Calculated properties

Compound & System & Functional & Remark & Result \\
\hline
gaseous SnCl4(OH2) & name: aquatetrachlorotin & binary-encounter-Bethe (BEB) theory on G0W0 levels//ωB97X-D3(BJ) & not checked against measurements & total EI cross section (100 eV) 18.5 Å²; total EI cross section (200 eV) 14.3 Å²; total EI cross section (500 eV) 8.20 Å²; total EI cross section (1000 eV) 4.92 Å² \\
adsorbate-free In₀.₅Ga₀.₅As(110) & etch step *AsH2 + *AsH → *As + AsH3(g) (AsH3 forming from AsH2 and a neighbouring AsH; once the site has reacted with 3 HCl), 1.46 nm² slab model & r2SCAN+rVV10 & not checked against measurements; includes a rearrangement after desorption; other bonds change too; the alloy is an ordered stand-in; the product's form varies between like surfaces & energy required to desorb the volatile reaction product -0.21 eV \\